- Ru2Cr2Ti2ZrHf (P-4m2): SevenNet-l3i5 (machine-learned potential) bulk modulus 174 GPa
- PdCs2S2 (Immm), on the lattice of Cs2PdSe2: HLE17 (remark: doubtful) hole mass (harmonic mean over directions) 1.654 m_e
- Fe2AgSbTe4 (Aem2), +1.2% biaxial strain in the (001) plane: DFT (r2SCAN) (remark: doubtful: it relaxed to a cell whose proportions differ from the given one's by over 8%) density of states within about 0.4 eV of the Fermi level 0.403 states/eV per atom, spin polarisation near the Fermi level -2.41 %, largest spin moment on one atom 3.290 μB, energy relative to the unstrained cell 0.932 meV/atom, mean in-plane stress, positive in tension 0.337 GPa
- CuNCO (Cm), +3.6% uniaxial strain along [010], other dimensions held: hybrid DFT (HSE06) theoretical band gap 3.96 eV
- BaP2O4H4 (Ccce), +0.5% uniaxial strain along [001]: BLYP+D3(BJ) (remark: doubtful: it relaxed to a cell whose proportions differ from the given one's by over 8%) hole mass (harmonic mean over directions) 1.361 m_e, energy relative to the unstrained cell 0.205 meV/atom, uniaxial stress, positive in tension 0.273 GPa
- Pb3HgSe2Te2 (R-3m): M06-SX theoretical smallest direct gap 1.234 eV
- Zr3SeTe5 (P3m1): HSE12s theoretical band gap 0.00 eV
- Ta2ReS4Se2 (P3m1): HSEsol theoretical band gap 0.00 eV
- Al5Co4Ta (P4/mmm): MACE-MPA-0 (machine-learned potential) lowest optical phonon at the zone centre (negative if imaginary) 78.15 cm⁻¹
- CsBiSe2 (R3m): B3PW91 theoretical band gap 2.02 eV
- CuHf6Te2 (P-62m): DFT (r2SCAN) density of states within about 0.2 eV of the Fermi level 0.419 states/eV per atom
- NbK2FrO4 (I-42m), +4.5% shear strain between [110] and [001]: hybrid DFT (HSE06) theoretical band gap 5.07 eV
- Te2I (C2/m), +2.25% shear strain between [001] and [010]: r²SCAN+D3(BJ) energy relative to the unstrained cell 0.787 meV/atom, shear stress 0.288 GPa
- PbSiC3 (R3m): r²SCAN+rVV10 density 7.206 g/cm³, mean distance to the nearest neighbour 1.862 Å, lattice constant a 2.894 Å, lattice constant c 51.73 Å, mean distance from the Pb site to its first shell of neighbours 2.591 Å
- CoAlWTi3 (Amm2): DFT (PBEsol) formation energy -0.25 eV/atom
- PbZrSr2O6 (P21/c): SevenNet-0 (machine-learned potential) shear modulus (Hill average) 61.41 GPa, Young's modulus (Hill average) 158.2 GPa, Poisson's ratio (Hill average) 0.288, longitudinal speed of sound in a polycrystal 5.684 km/s, transverse speed of sound in a polycrystal 3.100 km/s, elastic Debye temperature 419.2 K